Computed values

Crystal & Symmetry & Case & Method & Calculated band gap [eV] & expt. \\
\hline
Ag2CaGe & Fm-3m & - & HSEsol & 0.00 & - \\
C4H5N3O2 & P1 & at 6 GPa & vdW-DF-C09 & 1.87 & - \\
CsCl-type cobalt monosilicide & Pm-3m & +1.6% uniaxial strain along [001], other dimensions held & GW (G₀W₀@PBEsol) & 0.00 & - \\
In3Te & Imm2 & - & DFT (r2SCAN) & 0.00 & - \\
Ti2Co3Ni2Al3 & P4mm & at 4 GPa & DFT (r2SCAN) & 0.00 & - \\
FeCo6Pd & Pmm2 & - & hybrid DFT (HSE06) & 0.00 & - \\
MgSnO2 & Imma & - & HISS & 2.73 & - \\
CuIn2Bi & R3m & - & hybrid DFT (HSE06) & 0.00 & - \\
YLu2Sc3Pd6 & Immm & +0.5% uniaxial strain along [001] & BEEF-vdW & 0.00 & - \\
magnesium titanate perovskite & Pnma & - & evGW@r²SCAN & 4.96 & MgTiO3 (geikielite, R-3): band gap = 3.7 eV \\
TaPt3 & Pm-3m & -2% biaxial strain in the (110) plane & optB88-vdW & 0.00 & - \\
Ni3Pd & I4/mmm & spins ferromagnetic & DFT (r2SCAN) & 0.00 & - \\